First-principles data

| crystal | system | functional | VBM depth below vacuum [eV] |
|---|---|---|---|
| Hf3S4Se2 | neutral S_Se (site 1 of 2) in a sheet, supercell of 27 atoms | GGA-PBE | 6.05 |